Computed values

| Formula | Space group | Method | ΔE_mix vs. Cm Ag₂HgGeS₃Te and Cm Cu₂HgGeS₃Te [meV/atom] |
|---|---|---|---|
| HgAgCuGeS₃Te | P1 | r2SCAN-L | -1.203 |